DFT results

Sc6SeTe8 (P3m1), +2% biaxial strain in the (0001) plane / DFT-HSE06 / calculated smallest direct gap: 1.821 eV